Calculated properties

MnCo2Ga3 (P4/mmm) was studied in LDA, where its density of states within about 0.2 eV of the Fermi level equals 0.443 states/eV per atom, its spin polarisation near the Fermi level equals -8.46 % and its largest spin moment on one atom equals 2.586 μB.
Within PBEsol, the (11-20) surface of Ta2NbWC3 (R3m) (4.6 Å film) is found to have a density of states within about 0.2 eV of the Fermi level of 0.498 states/eV per atom.
Within WC, the (110) surface of Mg2RhAu (P4/mmm) (11.4 Å film) is found to have a density of states within about 0.2 eV of the Fermi level of 0.344 states/eV per atom.
Within HSE06, a film with its surfaces parallel to the (110) planes of MgYPdAu (ca. 12 Å thick, outermost gold exchanged for zinc) is found to have a density of states within about 0.2 eV of the Fermi level of 0.529 states/eV per atom.